Computed values

Calculations on CoHfNiSn in F-43m with r2SCAN yield a states at Fermi level with spin-orbit coupling of 0.40 per eV per atom.
Calculations on La4CoPt in C2/c with r2SCAN yield a states at Fermi level with spin-orbit coupling of 0.73 per eV per atom and a cohesive energy with spin-orbit coupling of 4.63 eV/atom.
With r2SCAN, we obtain for LaRh2Sn2 in I4/mmm a states at Fermi level with spin-orbit coupling of 0.61 per eV per atom.
Calculations on Rh2ZnSn2 in P4/mbm with r2SCAN yield a states at Fermi level with spin-orbit coupling of 0.26 per eV per atom.